Computed values

Crystal; Space group; Method; Result
Ba3 Pd4 Si4; Immm; r2SCAN meta-GGA; "elastic stiffness C44 26.8 GPa; elastic stiffness C55 27.7 GPa; elastic stiffness C66 28.2 GPa"
I1 In1 Te1; P21/c; r2SCAN+rVV10; "occupation n_5s per In atom 1.1; occupied In 5s band centre relative to the VBM -5.41 eV; occupation n_5p per In atom 1.7; occupation n_5s per Te atom 1.7; occupied Te 5s band centre relative to the VBM -10.35 eV; occupation n_5p per Te atom 4.2"